Computed values

Ti2Te [I4/mmm], (100) surface, 8.7 Å film by HSE06 (remark: doubtful: it includes the strain energy of another functional's geometry) -> surface energy 1.45 J/m²
Mg3La2Zn3 [R3m], (11-20) surface, 12.5 Å film by SG4 (remark: doubtful: it includes the strain energy of another functional's geometry) -> surface energy 1.04 J/m²
hexagonal InMgN$_{2}$Ti$_{4}$ [P$\bar{6}$m2, no. 187], (11$\bar{2}$0) facet, 7.6 Å thick by LDA (remark: doubtful: it includes the strain energy of another functional's geometry) -> surface energy 2.31 J/m²
orthorhombic AsPSr$_{2}$Zn [Cmc2$_{1}$, no. 36], (110) facet, 16.3 Å thick by HSE06 -> surface energy 0.90 J/m²
V2WSi2 [P4/mbm], (100) surface, 16.1 Å film by r2SCAN -> surface energy 2.51 J/m²
cubic CaF$_{6}$Ti [Fm$\bar{3}$m, no. 225], (001) facet, 16.5 Å thick by r2SCAN -> surface energy 0.32 J/m²
trigonal Cd$_{3}$HgTe$_{4}$ [P3m1, no. 156], (11$\bar{2}$0) facet, 11.5 Å thick by r2SCAN -> surface energy 0.21 J/m²
rhombohedral Al$_{2}$Ga$_{2}$N$_{3}$P [R3m, no. 160], (11$\bar{2}$0) facet, 8.2 Å thick by r2SCAN -> surface energy 0.98 J/m²
monoclinic Bi$_{2}$NaNbO$_{6}$ [P2$_{1}$/c, no. 14], (010) facet, 12.1 Å thick by r2SCAN -> surface energy 0.57 J/m²
tetragonal Hf$_{5}$InRu$_{4}$ [P4/mmm, no. 123], (110) facet, 6.7 Å thick by r2SCAN -> surface energy 2.17 J/m²
Sr2ZrSnO6 [P21/c], (010) surface, 8.7 Å film by r2SCAN+D3(BJ)-ATM -> surface energy 1.55 J/m²
monoclinic Mo$_{2}$Nb$_{3}$W [Cm, no. 8], (010) facet, 8.0 Å thick by PBEsol -> surface energy 3.40 J/m²